{"compound": "Si at the Σ3(110) twist GB in bcc W", "system": "on W sites, solute coverage 2.35 atoms/nm²", "method": "LAK + Landauer transport", "remark": "the same calculation in r2SCAN missed its lab check on pure metals' clean boundaries; the functionals differ widely on the added resistance; may not be converged", "segregation-induced change in GB specific resistance [fΩ m²]": 0.020, "resistance-area product [fΩ m²]": 2.08, "mean reflection coefficient for electrons [%]": 59.3, "areal Landauer conductance [×10¹⁵ S/m²]": 0.2846}
{"compound": "Co substituting for Sc at the Σ5 (310)[001] symmetric tilt grain boundary in L12 Al3Sc", "system": "solute coverage 0.95 atoms/nm²", "method": "PBEsol + Landauer transport", "remark": "the same calculation in r2SCAN missed its lab check on pure metals' clean boundaries; may not be converged", "segregation-induced change in GB specific resistance [fΩ m²]": 0.31, "resistance-area product [fΩ m²]": 2.07, "mean reflection coefficient for electrons [%]": 54.6, "areal Landauer conductance [×10¹⁵ S/m²]": 0.2637}
{"compound": "NiAl (CsCl structure) Σ3 (111)[1-10] STGB containing interstitial F", "system": "solute coverage 1.76 atoms/nm²", "method": "LAK + Landauer transport", "remark": "the same calculation in r2SCAN missed its lab check on pure metals' clean boundaries; may not be converged", "segregation-induced change in GB specific resistance [fΩ m²]": 0.394, "resistance-area product [fΩ m²]": 1.11, "areal Landauer conductance [×10¹⁵ S/m²]": 0.4900}
{"compound": "fcc Ir Σ9 (114)[1-10] symmetrical tilt grain boundary containing Mo", "system": "on Ir sites, solute coverage 0.8 atoms/nm²", "method": "r2SCAN + Landauer transport", "remark": "this method missed its lab check on pure metals' clean boundaries; a lower structure may exist; may not be converged", "segregation-induced change in GB specific resistance [fΩ m²]": 0.041, "resistance-area product [fΩ m²]": 0.591, "mean reflection coefficient for electrons [%]": 54.7, "areal Landauer conductance [×10¹⁵ S/m²]": 0.9253}
{"compound": "fcc Rh Σ9 (221)[1-10] symmetrical tilt grain boundary containing Sn", "system": "on Rh sites, solute coverage 4.62 atoms/nm²", "method": "LAK + Landauer transport", "remark": "the same calculation in r2SCAN missed its lab check on pure metals' clean boundaries; may not be converged", "segregation-induced change in GB specific resistance [fΩ m²]": 0.239, "resistance-area product [fΩ m²]": 0.636, "mean reflection coefficient for electrons [%]": 59.1, "areal Landauer conductance [×10¹⁵ S/m²]": 0.9299}
{"compound": "Mn-doped Σ13 (510)[001] symmetric tilt grain boundary of bcc Mo", "system": "on Mo sites, solute coverage 1.32 atoms/nm²", "method": "r2SCAN + Landauer transport", "remark": "this method missed its lab check on pure metals' clean boundaries; the functionals differ widely on the added resistance; what a magnetic solute adds depends strongly on the functional; the functionals differ on the solute's moment; may not be converged", "segregation-induced change in GB specific resistance [fΩ m²]": 0.041, "resistance-area product [fΩ m²]": 0.629, "mean reflection coefficient for electrons [%]": 43.7, "areal Landauer conductance [×10¹⁵ S/m²]": 0.6949}
{"compound": "Mg substitutionals on Si sites at the (113) TB in C54 TiSi2", "system": "solute coverage 1.4 nm⁻², axes a < b < c", "method": "PBEsol + Landauer transport", "remark": "the same calculation in r2SCAN missed its lab check on pure metals' clean boundaries; may not be converged", "segregation-induced change in GB specific resistance [fΩ m²]": 0.15, "resistance-area product [fΩ m²]": 1.81, "mean reflection coefficient for electrons [%]": 52.0, "areal Landauer conductance [×10¹⁵ S/m²]": 0.2878}
{"compound": "F solutes at the symmetric Σ11 (332)[1-10] tilt boundary in fcc Cu", "system": "on Cu sites, solute coverage 3.34 atoms/nm²", "method": "r2SCAN + Landauer transport", "remark": "this method missed its lab check on pure metals' clean boundaries; the solute changed the boundary's structure; may not be converged", "segregation-induced change in GB specific resistance [fΩ m²]": 0.318, "resistance-area product [fΩ m²]": 0.501, "mean reflection coefficient for electrons [%]": 36.0, "areal Landauer conductance [×10¹⁵ S/m²]": 0.7188}
{"compound": "Si substituting for Cu at the Σ5 (310)[001] symmetric tilt grain boundary in θ-CuAl2", "system": "1.1 solute atoms per nm²", "method": "PBEsol + Landauer transport", "remark": "the same calculation in r2SCAN missed its lab check on pure metals' clean boundaries; may include another fault beside the boundary; the solute hardly binds there; the solute's site lies off the boundary plane; may not be converged", "segregation-induced change in GB specific resistance [fΩ m²]": 0.070, "resistance-area product [fΩ m²]": 0.517, "mean reflection coefficient for electrons [%]": 33.1, "areal Landauer conductance [×10¹⁵ S/m²]": 0.6402}
{"compound": "Sn substituting for Ni at the (011) twin boundary in MnP-type NiSi", "system": "1.51 solute atoms per nm²", "method": "LAK + Landauer transport", "remark": "the same calculation in r2SCAN missed its lab check on pure metals' clean boundaries; may not be converged", "segregation-induced change in GB specific resistance [fΩ m²]": 0, "resistance-area product [fΩ m²]": 1.89, "mean reflection coefficient for electrons [%]": 51.4, "areal Landauer conductance [×10¹⁵ S/m²]": 0.2719}
{"compound": "Σ5 (210)[001] symmetric tilt GB in CsCl-type RuAl with Mn on Ru sites", "system": "solute coverage 2.51 atoms/nm²", "method": "r2SCAN + Landauer transport", "remark": "this method missed its lab check on pure metals' clean boundaries; what a magnetic solute adds depends strongly on the functional; may not be converged", "segregation-induced change in GB specific resistance [fΩ m²]": 0.34, "resistance-area product [fΩ m²]": 2.15, "mean reflection coefficient for electrons [%]": 74.2, "areal Landauer conductance [×10¹⁵ S/m²]": 0.3451}
{"compound": "Mg at the (11-21)[1-100] symmetric tilt boundary in hexagonal close-packed Ru", "system": "on Ru sites, solute coverage 2.39 atoms/nm²", "method": "PBEsol + Landauer transport", "remark": "the same calculation in r2SCAN missed its lab check on pure metals' clean boundaries; may not be converged", "segregation-induced change in GB specific resistance [fΩ m²]": 0.185, "resistance-area product [fΩ m²]": 0.583, "mean reflection coefficient for electrons [%]": 47.6, "areal Landauer conductance [×10¹⁵ S/m²]": 0.8171}